Formula & Symmetry & Theory & First-stage gravimetric O2 release capacity [%] \\
\hline
CuLaO3 & Pm-3m, #221 & DFT-r2SCAN & 2.1 \\
Ac2FeAlO6 & R-3 & r2SCAN+U & 3.8 \\
CoAsO4 & I41md & r2SCAN+U & 2.7 \\
Cs3NaRu2O8 & P-3m1 & DFT-r2SCAN & 0.7 \\
CCo7O24P6 & P-1, #2 & r2SCAN+U & 3.2 \\
AsCo8O28P7 & P1, #1 & r2SCAN+U & 1.3 \\
Co2As2O7 & Cc & r2SCAN+U & 2.8 \\